Calculated properties

We ran r2SCAN meta-GGA on cubic Co2Pd3 [P4_132, #213] and found that its formation energy per atom is 0.0 eV per atom.

When hexagonal Hf5Fe2Cu [P6_3/mmc, #194] is calculated with r2SCAN meta-GGA, the formation energy per atom is 0.2 eV per atom.